Computed values

| Crystal | Space group | System | Functional | Result |
|---|---|---|---|---|
| RuNbO4 | Cmmm | +0.8% biaxial strain in the (100) plane | PET-OMat-S (machine-learned potential) | elastic strain energy 2.327 meV atom⁻¹; mean in-plane stress σ∥ (positive = tensile) 4.027 GPa |
| InAlP2 | P3m1 | +3% uniaxial strain along [1-100], other dimensions held | GFN1-xTB (tight binding) | elastic strain energy 7.042 meV atom⁻¹; uniaxial normal stress (compression negative) 3.082 GPa |
| MgCdS₂ | R3m | +1.5% biaxial strain in the (0001) plane | PBE+D4 | elastic strain energy 3.007 meV atom⁻¹; mean in-plane stress σ∥ (positive = tensile) 1.468 GPa |
| Th₃Si₂ | P4/mbm | +2% biaxial strain in the (100) plane, other dimensions held | SevenNet-l3i5 (machine-learned potential) | elastic strain energy 11.97 meV atom⁻¹; mean in-plane stress σ∥ (positive = tensile) 3.588 GPa |
| Mo₂W₂Ta | Fmm2 | +1.5% shear strain between [001] and [100] | EAM (force field) | elastic strain energy 1.372 meV atom⁻¹; shear stress 1.818 GPa |
| AlGaIn₄N₆ | P3m1 | +2% uniaxial strain along [11-20], other dimensions held | DFT (LDA) | elastic strain energy 3.896 meV atom⁻¹; uniaxial normal stress (compression negative) 4.783 GPa |
| Nb₂Se₂STe | - | 2D sheet, +1% uniaxial strain in its plane, at right angles to a shortest lattice vector | MACE-MPA-0 (machine-learned potential) | elastic strain energy 0.758 meV atom⁻¹; σ2D (uniaxial, tensile positive) 0.691 N/m |
| hcp Co | - | -2% biaxial strain in the (0001) plane | MEAM (force field) | elastic strain energy 11.04 meV atom⁻¹; mean in-plane stress σ∥ (positive = tensile) -8.337 GPa |
| NiPt₃Ge₂Si₂ | Pm | +1.6% biaxial strain in the (010) plane | SevenNet-0 (machine-learned potential) | elastic strain energy 1.815 meV atom⁻¹; mean in-plane stress σ∥ (positive = tensile) 1.171 GPa |
| Cu2SSe | P3m1 | +1.5% uniaxial strain along [0001], other dimensions held | MACE-MPA-0 (machine-learned potential) | elastic strain energy 1.625 meV atom⁻¹; uniaxial normal stress (compression negative) 1.823 GPa |
| zincblende ZnTe | - | +3% biaxial strain in the (001) plane, other dimensions held | MACE-MPA-0 (machine-learned potential) | elastic strain energy 15.55 meV atom⁻¹; mean in-plane stress σ∥ (positive = tensile) 2.581 GPa |
| Ga7AlP6Sb2 | Pm | -3% biaxial strain in the (001) plane, other dimensions held | GFN1-xTB (tight binding) | elastic strain energy 22.06 meV atom⁻¹; mean in-plane stress σ∥ (positive = tensile) -5.357 GPa |
| zircon-type HfSiO₄ | - | +3.6% uniaxial strain along [100] | DFT-PBE | elastic strain energy 13.91 meV atom⁻¹; uniaxial normal stress (compression negative) 10.61 GPa |
| Ni₂Pt₂GeSi₃ | Pm | -2% uniaxial strain along [100] | PET-OMat-S (machine-learned potential) | elastic strain energy 2.363 meV atom⁻¹; uniaxial normal stress (compression negative) -2.710 GPa |
| Ge₄SSe₃ | Pm | -2% biaxial strain in the (001) plane | rev-vdW-DF2 | elastic strain energy 6.298 meV atom⁻¹; mean in-plane stress σ∥ (positive = tensile) -2.222 GPa |
| TiZrBa₂O₆ | Pmm2 | +1.5% uniaxial strain along [001] | PET-MAD-S 1.6 (machine-learned potential) | elastic strain energy 1.676 meV atom⁻¹; uniaxial normal stress (compression negative) 2.453 GPa |